r2SCAN run on amorphous InGaZnO4 of low density (4.75 g/cm³), In atom (bonded to 5 O; 3.52 Å from the defect) at an O vacancy (charge 0; the missing O was bonded to 2 In and 1 Ga; nearest metals In at 1.5 Å, Ga at 1.9 Å, Zn at 3.0 Å, In at 3.1 Å and Ga at 3.4 Å) (remark: such values missed their lab check, which had only other elements; a learned potential made the glass; includes a lasting rearrangement of the glass) finished: ¹¹⁵In nuclear quadrupole coupling constant (C_Q) = -258 MHz, asymmetry parameter of the nuclear quadrupole interaction = 0.86